Computed values

compound; space group; system; functional; remark; result
ZrO2 (polar orthorhombic Pca2₁) doped with Be on 3.12% of the cation sublattice and charge-balanced by vacancies on 1.56% of O sites; -; stress-free, one quasi-random Zr31BeO63 cell, lowest unconstrained path found for polarization reversal in 32 formula units; HSE06 on r²SCAN+rVV10 geometries; not checked against measurements; ferroelectric switching energy barrier 19.3 meV per formula unit
reaction MoCl2* + H* → MoCl* + HCl* on the Mo(110) surface; -; -; harmonic transition-state theory on rev-vdW-DF2; "this method missed its lab check on barriers; probably too high; only an estimate, as no saddle converged"; "log10 of the forward rate constant in site⁻¹ s⁻¹ at 200 °C and unit coverages -17.3; log10 of the forward rate constant in site⁻¹ s⁻¹ at 300 °C and unit coverages -11.4; log10 of the forward rate constant in site⁻¹ s⁻¹ at 400 °C and unit coverages -7.3; log₁₀(k_−1/s⁻¹), reverse step, per site with θ = 1 for each reacting adsorbate, T = 300 °C 9.0"
α-cristobalite SiO2(101) with an F coverage of 4.9 nm⁻²; -; ligand transfer F* + AlCl(CH3)2 → CH3* + AlFCl(CH3), which hands CH3 to a top Si atom (originally bonded to 3 O and 1 F), 1.63 nm² cell; r²SCAN+rVV10; -; "ZPE correction to Ea (from the adsorbed state) 0.02 eV; ΔZPE of the transition state relative to the separated reactants 0.05 eV; ZPVE correction to the adsorption energy before reaction 0.03 eV; zero-point contribution to the reaction energy with reactants and products both at infinite separation 0.03 eV"
low-density a-InGaZnO4 model with ρ = 5.53 g·cm⁻³; -; In atom (bonded to 5 O at 2.09 to 2.16 Å), defect-free, quenched sample 4; r2SCAN; "such values missed their lab check, which had only other elements; a learned potential made the glass"; "¹¹⁵In C_Q 218 MHz; asymmetry parameter of the nuclear quadrupole interaction 0.65"
monolayer h-BN; -; etch step F2(g) → F (near the surface, with no covalent bond to it) + F (on 1 B) (F2 breaking its F-F bond), 1.35 nm² cell; rev-vdW-DF2//r²SCAN+rVV10; not checked against measurements; reactant adsorption energy (negative if bound) -0.38 eV
elementary step Co(CH3CH(CH3)NCHCNCH(CH3)CH3)(ads) → Co(ads) + CH3CH(CH3)NCHCNCH(CH3)CH3(ads) on the mixed Co/Si-terminated CoSi(100) surface; -; -; r²SCAN+rVV10//rev-vdW-DF2; "this method puts whole depositions too far uphill; the energy of spin polarization is rev-vdW-DF2's; the slab's lower magnetic state isn't used"; surface reaction energy ΔE, each adsorbate in its own cell 0.74 eV
freestanding (001)-oriented HfO2 thin film 8 cation layers thick, cut from the ferroelectric orthorhombic Pca2_1 phase; -; polar axis c, bare, faces named by its polarization as cut; PBEsol on r²SCAN+rVV10 geometries; not checked against measurements; E_rel of the parent crystal (reference: bulk monoclinic P21/c) 60.0 meV per cation
diffusion of the Al self-interstitial along the coincidence interface of Al3Sc(111) with N-terminated TiN(111); -; matched at 1:4 surface cells, rotated by 0°, TiN strained by -3.4% and -3.4%; RPBE; "the same calculation in r2SCAN missed its lab check; an idealized interface"; ΔE_seg (reference: same defect in bulk Al3Sc, negative = segregation favored) -0.56 eV
monoclinic (P21/c) Hf0.5Zr0.5O2; -; clamped to the polar phase's (011) plane at -3% biaxial strain, in its own lowest orientation, one quasi-random Hf16Zr16O64 cell; r²SCAN+rVV10; -; "Z*(Hf), mean 5.20 e; Z*(Zr), mean 5.27 e; Z*(O), mean -2.62 e"
gas-phase dissociative electron attachment e⁻ + Zr(NH2)(NMe2) → Zr(NMe2) + NH2⁻; -; -; ωB97M-V//ωB97X-D3(BJ); "not checked against measurements; a ground state's spin is unsure; spin-contaminated"; 0 K thermochemical threshold energy 3.58 eV
aqueous conversion of [WO2(HPO4)(OH)(H2O)2]⁻ (distorted octahedral, singlet, ligand bound by 1 phosphoryl O, protonated at phosphoryl O) to [WO2(HPO4)(OH)(H2O)]⁻ (octahedral, singlet, ligand bound by 2 phosphoryl O, protonated at phosphoryl O); -; "balanced by liquid water; ligand, in any protonation state: phosphate"; ωB97M-V/SMD//B3LYP-D4 with no outer waters; not checked against measurements; Gibbs energy change under standard-state conditions at 25 °C -8.5 kJ mol⁻¹
amorphous In-Zn oxide (In:Zn = 1:1); -; "H atom (neighbours In at 1.75 Å (which has 3 O), In at 1.90 Å (4 O); nearest O at 2.31 and 2.71 Å) at interstitial H (charge -1; as H on metal; nearest metals In at 1.7 Å, In at 1.9 Å, In at 2.7 Å, In at 2.8 Å and In at 3.4 Å)"; HSE06 on r²SCAN geometries; "such values missed their lab check, which had only other elements; a learned potential made the glass; usually not the lowest form at this charge"; "nuclear quadrupole coupling constant C_Q of ²H 0.076 MHz; asymmetry parameter of the nuclear quadrupole interaction 0.32"
Al(111)-supported W3 cluster; -; lowest flat-lying form; r²SCAN+rVV10; -; "d_min(W-W) in the cluster 2.42 Å; shortest distance to a surface Al atom 2.59 Å; net Bader charge of the cluster -3.93 e; net Hirshfeld spin moment of the cluster 0.4 μ_B; cluster/support interaction energy with the isolated cluster kept at its adsorbed geometry (positive for attraction) 9.02 eV"
Ti(0001) with 7.6 F per nm² on its terrace; -; etch step *TiF + *F → TiF2(g) (the Ti is an adatom, and takes F from the terrace), 1.19 nm² cell; r²SCAN+rVV10; "r2SCAN+rVV10's magnetism here may be an artefact; the initial surface has a lower form"; ZPE correction to Ea -0.03 eV
single Al atom on suspended single-layer 1T-SnS2 with one V_S in the top face; -; -; HSE06+rVV10 on r²SCAN+rVV10 geometries; "the same calculation in r2SCAN+rVV10 missed its lab check; a site away from the opening is lower"; "E_ads at the most favorable site, referenced to the isolated atom, positive for binding 4.71 eV; energy of the lowest-energy site referenced to the adatom on the pristine sheet -1.28 eV"
unsupported 5-cation-layer ZrO2 (111) slab cleaved from the centrosymmetric orthorhombic Pbcn phase; -; indexed on a 5.0 × 5.6 × 5.2 Å cell, with 2 × (O replaced by 2 F) on each face per 48 Å² cell; one-shot HSE06 on r²SCAN+rVV10 orbitals and geometries; "not checked against measurements; the Pbcn crystal isn't quite a minimum"; "surface energy σ (mean of both faces, relative to the crystal and free HF and H2O at 0 K) -0.32 J/m^2; E_rel w.r.t. bulk monoclinic P21/c, HF(g) and H2O(g) at 0 K 12.6 meV per cation; E(products) − E(reactants) per O replaced by 2 F when the clean slab reacts with HF and liberates H2O -2.314 eV; ionization energy shift with respect to the bare film (referenced to the bulk band edge, average of both faces) 1.45 eV"
single Cu adatom at a close-packed step of fcc Co(100); -; -; r²SCAN+rVV10; -; energy at the lower step edge relative to the terrace -0.666 eV
layer of atomic H on the Ir(111) surface; -; 10.3 H atoms/nm²; r²SCAN+rVV10 on rescaled rev-vdW-DF2 geometries; the same calculation in rev-vdW-DF2 missed its lab check on pure metals; mean adsorption energy per H atom (H taken from gaseous ½ H2, negative if exothermic) -0.49 eV
a-SiOCN containing 11 at.% H (Si40O40N18C10H14 cell); -; one CO molecule, at one cell's bottleneck, in a ring of 9 Si, 2 C, 4 N and 3 O atoms, centred 1.94 Å from the nearest atom of the undisturbed glass, closest contact C to H 2.32 Å, at the transition state; r²SCAN+rVV10; "the glass is a bond-switching model; for the intact gas, which may also react with the glass"; "largest harmonic wavenumber of the guest species with the host immobilized 2110 cm-1; 2nd highest harmonic normal-mode frequency of the gas species with the glass network fixed 310 cm-1; 3rd highest harmonic frequency from the guest-only partial Hessian 280 cm-1; 4th highest harmonic frequency from the guest-only partial Hessian 190 cm-1; 5th highest harmonic frequency from the guest-only partial Hessian 140 cm-1"
HBr adsorbed on bare W(110); -; coverage 0.88 per nm², intact; r²SCAN+rVV10; "this method missed its lab check; at best metastable, as a reacted form is lower in r2SCAN+rVV10"; energy of adsorption, negative when adsorption is favorable -0.53 eV
gaseous [InF3]2; -; name: indium trifluoride dimer; ωB97M-V//ωB97X-D3(BJ); "not checked against measurements; probably too low, as the hole spreads too widely"; vertical ionization energy 14.18 eV
Si2N2O; Cmc21; vacant nitrogen site, charge 0, spin 1/2, about C1 symmetry, nucleus: O with 2 Si at 1.62 to 1.63 Å, 1.62 Å from the atom with the most spin; HSE06; "a lower, rearranged state exists; the state is in doubt"; net p-electron spin within the atom's projector augmented-wave sphere 0.045 electrons
the gas-phase addition WO2Cl2 + BH3 → WH(O)(BH2O)Cl2; -; -; transition-state theory with Eckart tunneling on ωB97M-V//ωB97X-D3(BJ); "not checked against measurements; in ωB97M-V at 300 °C it's limited by collisions, so only an upper bound; overstated, as the saddle lies below the reactants; may be far slower at low pressure"; "common logarithm of the high-pressure limiting rate coefficient in cm³ molecule⁻¹ s⁻¹ at 100 °C -9.2; common logarithm of the high-pressure limiting rate coefficient in cm³ molecule⁻¹ s⁻¹ at 200 °C -9.2; common logarithm of the high-pressure limiting rate coefficient in cm³ molecule⁻¹ s⁻¹ at 300 °C -9.1; common logarithm of the high-pressure limiting rate coefficient in cm³ molecule⁻¹ s⁻¹ at 400 °C -9.1"
clean Si(100)-p(2×2) with buckled dimers; -; "surface Si atom (bonded to 3 Si, and to Si of the adsorbate; 0.3 Å below the adsorbate-free surface's top heavy atom) beside intact adsorbed Si2Cl6, coverage 0.85 per nm²"; r²SCAN+rVV10; at best metastable, as a reacted form is lower; "lower end of the Si–Si bond-length range 2.35 Å; largest bond length d(Si–Si) 2.40 Å; length of the Si–Si bond to the adsorbate 2.35 Å"
H/Si0.5Ge0.5(100)-(2×1) with 1 H on every dimer atom; -; reaction Si-H* + ZrCl4 → Si-ZrCl3* + HCl (ligand exchange on a hydrogen-ended surface), 1.22 nm² cell; ωB97M-V//r²SCAN+rVV10 with a CCSD(T) cluster correction; "not checked against measurements; one random arrangement of the alloy"; "surface reaction barrier from the adsorbed reactant, E_act 1.75 eV; energy of the transition state above the separated reactants 1.13 eV; backward barrier from the adsorbed products 0.23 eV; overall reaction barrier, maximum energy rise from any state to a subsequent state, including product desorption 1.87 eV"
gas-phase dissociative electron attachment e⁻ + BCl(OEt) → B(OEt) + Cl⁻; -; -; PBE0-D3(BJ)//ωB97X-D3(BJ); not checked against measurements; 0 K thermochemical threshold energy -0.10 eV
orthorhombic antipolar HfO2 (space group No. 61, Pbca) containing calcium on 3.12% of its cation sites and charge-balancing oxygen vacancies on 1.56% of its O sites; -; clamped to the polar phase's (001) plane at -3% biaxial strain, in its own lowest orientation, one quasi-random Hf31CaO63 cell; PBEsol; not checked against measurements; "shortest cell edge in the pseudocubic setting 4.870 Å; bpc (apc ≤ bpc ≤ cpc) 5.075 Å; longest pseudocubic lattice constant 5.273 Å"
t-BaTiO3(001) (space group P4mm) between Rh-terminated RhAl(001) electrodes in short circuit; -; 16 cation planes thick, ending in TiO2 below and BaO above, CsCl-type RhAl strained to fit the film, abrupt single-domain model, polarized toward the top interface, reached by spontaneous reversal from the opposite polarity; PBEsol on r²SCAN+rVV10 geometries; "not checked against measurements; the electrode is strained by up to 5.7%; a band edge may be pinned at the Fermi level"; out-of-plane electric field in the film (negative when opposite to the polarization) 0.6 MV/cm
Σ5 (001) twist grain boundary in diamond-cubic Ge; -; -; HSE06; not checked against measurements; work of separation 1.59 J/m^2
gaseous CF3NF2; -; name: pentafluoromethylamine; ωB97X-D3(BJ); -; "minimum Hirshfeld atomic charge q(F) -0.06 e; highest Hirshfeld charge on any F atom -0.04 e; Hirshfeld charge on C 0.24 e; Hirshfeld charge on N 0.02 e"
Mg at the (10-12)[1-210] symmetric tilt grain boundary in hcp Ru; -; most stable site, one solute atom per 0.69 nm²; r2SCAN; -; "smallest Mg-Ru spacing around the Mg solute 2.63 Å; QTAIM charge of the Mg solute 1.60 e; site volume of the Mg solute from Voronoi tessellation 15.6 Å^3"
clean monoclinic WO3(001) surface; -; etch step CH3F(g) → CH3 (on 1 O) + F (on 1 W) (CH3F breaking its C-F bond), 1.08 nm² cell; r²SCAN+rVV10; -; "ZPE correction to Ea (from the adsorbed state) -0.02 eV; ΔZPE of the transition state relative to the separated reactants 0.04 eV; ZPVE correction to the adsorption energy before reaction 0.06 eV; zero-point energy correction to the reaction energy, from separated reactants to product 0.06 eV"